{"compound": "Cs2Co2O5", "space_group": "Cmce", "method": "r²SCAN+U", "theoretical density [g/cm^3]": 4.13, "energy relative to competing phases [meV/atom]": 105}
{"compound": "MnSe", "space_group": "Pnma", "method": "PBE", "theoretical density [g/cm^3]": 7.67, "E_coh [eV atom⁻¹]": 3.34, "expt.": "MnSe (Fm-3m): cohesive energy 680 kJ/mol, or 3.52 eV per atom (heats of formation); MnSe (cubic, Fm-3m): density 5.35 g/cm³"}
{"compound": "Ba₂NiUO₆", "space_group": "Fm3̄m, #225", "method": "r²SCAN+U", "theoretical density [g/cm^3]": 7.61, "energy relative to competing phases [meV/atom]": -11}
{"compound": "LuCuAs₂", "space_group": "P4/nmm, #129", "method": "r2SCAN", "theoretical density [g/cm^3]": 9.01, "energy relative to competing phases [meV/atom]": 4, "E_coh [eV atom⁻¹]": 4.33, "DOS at the Fermi level [per eV per atom]": 0.19}
{"compound": "gamma-potassium nitrate", "method": "r2SCAN", "theoretical density [g/cm^3]": 2.22, "energy relative to competing phases [meV/atom]": -268, "E_coh [eV atom⁻¹]": 3.89, "expt.": "KNO3 (Pnma): cohesive energy 1804.1 kJ/mol, or 3.7396 eV per atom (enthalpy of atomisation at 298.15 K); KNO3 (orthorhombic, Pnma): density 2.11 g/cm³ (298 K)"}
{"compound": "Rb2Pt3S4", "space_group": "Fmmm", "method": "PBE", "theoretical density [g/cm^3]": 6.14, "energy relative to competing phases [meV/atom]": -12, "E_coh [eV atom⁻¹]": 4.11}
{"compound": "Sr2VSiO6", "space_group": "Fm-3m", "system": "no spin", "method": "r2SCAN", "theoretical density [g/cm^3]": 5.52, "E_coh [eV atom⁻¹]": 5.99, "DOS at the Fermi level [per eV per atom]": 0.576}
{"compound": "NpB12", "space_group": "Fm-3m", "method": "r2SCAN", "theoretical density [g/cm^3]": 5.81, "energy relative to competing phases [meV/atom]": -11, "E_coh [eV atom⁻¹]": 6.31, "DOS at the Fermi level [per eV per atom]": 0.28}
{"compound": "NaCu₄O(PO₄)₂Cl", "space_group": "P2₁/c, #14", "method": "r²SCAN+rVV10", "theoretical density [g/cm^3]": 4.16, "energy relative to competing phases [meV/atom]": 4, "E_coh [eV atom⁻¹]": 4.69}
{"compound": "PaB", "space_group": "Cmcm, #63", "method": "r2SCAN", "theoretical density [g/cm^3]": 13.02, "energy relative to competing phases [meV/atom]": 211, "E_coh [eV atom⁻¹]": 6.59, "DOS at the Fermi level [per eV per atom]": 1.13}
{"compound": "ordered GdBr₀.₅Cl₁.₅", "space_group": "P3̄m1, #164", "method": "r²SCAN+rVV10", "theoretical density [g/cm^3]": 5.16, "energy relative to competing phases [meV/atom]": -7, "E_coh [eV atom⁻¹]": 4.64}
{"compound": "K₂MnO₂", "space_group": "Ibam, #72", "method": "PBE", "theoretical density [g/cm^3]": 3.13, "energy relative to competing phases [meV/atom]": 94, "E_coh [eV atom⁻¹]": 3.66}